Calculated properties

We ran a mean-field microkinetic model on rev-vdW-DF2 (worse than guessing on published processes) on thermal ALD of Co on Co(0001) from CoCl2, then (CH3)3CNH2 (doses: 10 Pa for 2 s then 100 Pa for 10 s, with 5 s purges) (remark: this model missed its lab check; growth may be false or begin too cold, as the functionals may put it too far downhill; no growth of Co; growth may be false, as a reactant would probably just condense) and found that its net Co GPC at 100 °C is 0.00 atoms/nm². When the CoSi$_2$ thermal ALD recipe (first pulse: Co(acac)2, second pulse: Si$_3$H$_8$, substrate: Co/Si-terminated CoSi$_2$(110)) (doses: 10 Pa for 2 s then 100 Pa for 10 s, with 5 s purges, acac: acetylacetonate) is calculated with a mean-field microkinetic model on RPBE//rev-vdW-DF2 (worse than guessing on published processes) (remark: this model missed its lab check; the model has no sink for the precursor's carbon, so any that stays limits growth; no growth of CoSi2; that may be false, as this functional puts deposition too far uphill), the net Co GPC at 200 °C is 0.00 atoms/nm², the net Si GPC at 200 °C is 0.00 atoms/nm², the net Co GPC at 300 °C is 0.00 atoms/nm², the net Si GPC at 300 °C is 0.00 atoms/nm², the net Co GPC at 400 °C is 0.00 atoms/nm² and the net Si GPC at 400 °C is 0.00 atoms/nm².